First-principles data

| formula | symmetry | case | functional | remark | result |
|---|---|---|---|---|---|
| trigonal Ca2SF2 | #164 | - | SG4 | - | calculated electronic band gap 3.7 eV |
| D03 Mn3Si | - | rhodium substitutional on silicon (Rh_Si), 25% Rh doping | SCAN+rVV10 | doubtful: the cells may be in different spin or electronic states, so their differences needn't come from the stated change | mean density of states in a window of roughly ±0.4 eV centred on EF 0.552 states/eV per atom; spin polarization ratio near the Fermi energy -24.57 %; net magnetic moment of the simulation cell (spin only) 37.82 μ_B; maximum spin magnetic moment on a single atom 3.507 μ_B |
| tetragonal NbRu5Al4 | #123 | - | PET-OMAD-S (machine-learned potential) | - | shear modulus (VRH average) 107.6 GPa; E_Hill 275.7 GPa; stiffness matrix element C11 342.2 GPa; stiffness matrix element C12 148.7 GPa; stiffness matrix element C13 140.6 GPa; stiffness matrix element C33 344.2 GPa |
| orthorhombic CaFe2Si2 | #69 | - | PBEsol | - | compression modulus 120 GPa |
| NbWMoS6 | P3m1 | Ta substituting for Nb, 1 in 4 | GFN1-xTB (tight binding) | doubtful: the cells may differ in a second way, such as a distortion that only some of them made, so their differences needn't come from the stated change | mean density of states in a window of roughly ±0.4 eV centred on EF 0.324 states/eV per atom |
| orthorhombic Ta2RuCo5 | #65 | zirconium substitutional on tantalum (Zr_Ta), site fraction 1/8 | PBEsol | - | mean density of states in a window of roughly ±0.4 eV centred on EF 1.139 states/eV per atom |
| rocksalt GaTe | #225 | gold substitutional on gallium (Au_Ga), site fraction 1/16 | PBEsol | - | mean density of states in a window of roughly ±0.4 eV centred on EF 0.366 states/eV per atom |
| NdSbTe | P4/nmm | - | r²SCAN+SOC | - | calculated electronic band gap 0.0 eV |
| orthorhombic AgAl3 | #59 | (010) slab, slab thickness = 8.0 Å | LDA | doubtful: it includes the strain energy of another functional's geometry | surface formation energy 1.2 J/m^2 |
| tetragonal Ca5AuZn4 | #123 | (110) slab, slab thickness = 5.1 Å | r²SCAN+D3(BJ)-ATM | - | calculated electronic band gap 0.0 eV |
| orthorhombic Nb14PtSn | #65 | - | r2SCAN | - | mean density of states in a window of roughly ±0.4 eV centred on EF 0.983 states/eV per atom |
| GaB4P5 | R3m | neutral Li interstitial, 30-atom cell, from the pure elements | optB86b-vdW | doubtful: it includes the strain energy of another functional's geometry | formation energy E_f 1.2 eV |
| Ga4P3Sb | I-42m | neutral Sb vacancy, 32-atom cell, from the pure elements | PBEsol | - | formation energy E_f 2.9 eV |
| triclinic In3S4 | #2 | - | BEEF-vdW | - | mean density of states in a window of roughly ±0.4 eV centred on EF 0.215 states/eV per atom |
| tetragonal Na2InGaSe4 | #82 | - | HSEsol | - | calculated electronic band gap 2.5 eV |
| Ag3SnSe3 | R-3 | Ge substituting for Sn, 1 in 4 | HISS | doubtful: the cells may differ in a second way, such as a distortion that only some of them made, so their differences needn't come from the stated change | mean density of states in a window of roughly ±0.4 eV centred on EF 0.037 states/eV per atom |
| monoclinic LiCa2Y3S6 | #12 | - | WC | - | mean density of states in a window of roughly ±0.4 eV centred on EF 0.302 states/eV per atom; highest zone-center phonon frequency of the computed cell 298.6 cm-1 |
| tetragonal PdAu6 | #123 | - | BLYP | - | mean density of states in a window of roughly ±0.4 eV centred on EF 0.257 states/eV per atom |
| orthorhombic ordered PbS0.25Se0.75 | #25 | - | r²SCAN+rVV10 | - | lattice parameter a 4.302 angstrom; lattice parameter b 8.608 angstrom; cell length c 6.118 angstrom |
| rhombohedral Ta2W2Mo | #166 | hafnium substitutional on tungsten (Hf_W), site fraction 1/14 | HSE06 | - | ΔE_sub 0.9 eV |
| Ca2RhAgN | P4/mmm | - | SCAN+rVV10 | - | mean density of states in a window of roughly ±0.4 eV centred on EF 0.354 states/eV per atom |
| MoAl5 | P6322 | - | r2SCAN | - | mean density of states in a window of roughly ±0.4 eV centred on EF 0.192 states/eV per atom |
| rhombohedral Sc4Ir2Pt | #166 | neutral iridium-site vacancy (V_Ir), calculated in a cell of 28 atoms | r2SCAN | - | mean outward NN displacement Δr around the defect 0.054 angstrom; largest host-atom relaxation distance 0.225 angstrom |
| Ti3Al | I4/mmm | neutral Ti vacancy (site 1 of 2), 36-atom cell, Ti-rich | HSE06 | doubtful: it includes the strain energy of another functional's geometry | formation energy E_f 2.8 eV |